Simulation summary

Crystal; System; Method; Remark; Ga 2p XPS binding energy shift vs. the mean over Ga atoms in the defect-free film [eV]
amorphous 1:2:1 indium-gallium-zinc oxide; "Ga atom (with a share of the trapped electrons; neighbours O at 1.84, 1.86 and 1.99 Å; nearest metal Ga at 2.47 Å; 1.64 Å from the defect) at an O vacancy (charge 0; the missing O was bonded to 3 Ga; nearest metals Ga at 1.6 Å, Ga at 1.6 Å, Ga at 2.4 Å, Ga at 3.2 Å and Zn at 3.4 Å)"; LAK ΔSCF on r2SCAN geometries; "not checked against measurements; a learned potential made the glass"; -0.56
low-density amorphous InGaZnO4 (5.24 g/cm³); "Ga atom (neighbours O at 1.88, 1.90 and 1.92 Å; H at 1.58 Å; nearest metal In at 3.05 Å; 1.58 Å from the defect) at an O vacancy holding one H (charge +1; as H on metal; the missing O was bonded to 2 Ga and 1 Zn; nearest metals Ga at 1.8 Å, Ga at 2.1 Å, Zn at 2.7 Å, In at 3.6 Å and In at 3.9 Å)"; r2SCAN ΔSCF; "not checked against measurements; a learned potential made the glass; without the cell's charged background, about 0.2 eV higher per unit of positive charge"; 0.59